First-principles data

Formula	Symmetry	Method	Result
Pd4H3	R-3m	PBEsol with the coupling to phonons	γ 6.13 mJ/(mol K²)
BaCS3	R3m	HSE06 hybrid DFT	calculated electronic band gap 1.8 eV
Na3Ir4As4	I-43m	DFT (PBEsol)	ρ(300 K) 50 μΩ-cm
CsRbPb2Br6	No. 6	r2SCAN+rVV10	theoretical density 4.76 g/cm3; formation energy with respect to competing phases 31 meV per atom; E_coh 3.11 eV/atom